Computed values

According to DD-PBE0 on HSE06 geometries, hafnium-site niobium neighboring hafnium-site lanthanum in monoclinic hafnium oxide (charge +1, spin 1/2, about C1 symmetry, nucleus: Hf with 7 O at 2.02 to 2.50 Å, 2.5 Å from the atom with the most spin) (remark: the isotropic part lacks core polarization) has an isotropic hyperfine coupling constant of ¹⁷⁷Hf of -20.8 MHz and a ¹⁷⁷Hf anisotropic hyperfine parameter b (A∥ = a + 2b) of -0.91 MHz.